- NiCa6Sb2 (P-62m): SevenNet-l3i5 (machine-learned potential) C44 15.43 GPa, Poisson's ratio (Hill) 0.302, aggregate compressional wave velocity V_P 3.936 km/s, shear sound speed (polycrystalline) 2.096 km/s, Debye temperature from elastic wave velocities 223.1 K
- In3TiZr3Se8 (R-3m): r2SCAN+D3(BJ) electronic density of states near the Fermi level (within about 0.4 eV) 0.552 states/eV per atom
- YIr2P2, (100) film, about 8 Å thick (on the ordered crystal's own axes): PBEsol cell parameter a 4.076 angstrom, b lattice parameter 9.492 angstrom, mean nearest-neighbour distance 2.447 angstrom, thickness between the outermost atoms 6.610 angstrom
- HfTi2C2N (I4mm): PBEsol C33 595.4 GPa, C44 189.7 GPa, Poisson's ratio (Hill) 0.194, aggregate compressional wave velocity V_P 8.086 km/s, shear sound speed (polycrystalline) 4.983 km/s, Debye temperature from elastic wave velocities 746.2 K
- B2 TcV, (110) slab, 4.2 Å film: HSE12s (remark: doubtful: it includes the strain energy of another functional's geometry) γ_surf 3.3 J/m^2
- N2H3I3 (P2_1/m), point defect V(H)⁰ (site 1 of 2), 32-atom cell, from the pure elements: PET-OMat-S+D3(BJ) (machine-learned potential) defect formation energy 2.0 eV
- HfNb3Mo2N6 (P3m1): HISS electronic density of states near the Fermi level (within about 0.4 eV) 0.279 states/eV per atom
- KICl2 (C2/c), (001) slab, 17.3 Å film: r2SCAN γ_surf 0.1 J/m^2
- Fr2GeAs2 (C2/c), point defect Li(i)⁰, 30-atom cell, from the pure elements: HSE06 (remark: doubtful: it includes the strain energy of another functional's geometry) defect formation energy 0.7 eV
- Y4Ba2Se3S3 (C2/m): SevenNet-l3i5 (machine-learned potential) formation energy -1.9 eV atom⁻¹
- ReWS4 (Cm): LDA electronic density of states near the Fermi level (within about 0.2 eV) 0.466 states/eV per atom
- Al2Y6N (Fm-3m), (111) slab, 21.9 Å film: PBEsol calculated electronic band gap 0.0 eV
- Sb2OS2 (Cmc2_1), (110) slab, 3.7 Å film: r2SCAN calculated min. direct gap 1.983 eV
- InPt6Nb (P4/mmm): GAM electronic density of states near the Fermi level (within about 0.4 eV) 0.392 states/eV per atom
- MoZrSi (Pnma): MS-B86bl (remark: doubtful: it includes the strain energy of another functional's geometry) formation energy -0.7 eV atom⁻¹
- ThOPo (P4/nmm): optPBE-vdW average electron effective mass 0.46 m0